We ran HSE on AgHg2AlS4 [I-42m] and found that its calculated least direct gap is 1.58 eV, its calculated band gap with spin-orbit coupling is 1.56 eV, its density is 5.84 g/cm³ and its energy above competing phases is 5 meV/atom.

When ordered SnTe0.25S0.75 [#6] is calculated with HSE, the calculated least direct gap is 1.11 eV and the calculated band gap with spin-orbit coupling is 0.70 eV.

We ran HSE on Bi1 Er1 O3 [#161] (remark: 4f levels left out) and found that its calculated least direct gap is 4.67 eV and its calculated band gap with spin-orbit coupling is 4.16 eV.

We ran HSE on As1 K3 Se3 [#198] and found that its calculated least direct gap is 3.01 eV and its calculated band gap with spin-orbit coupling is 2.94 eV.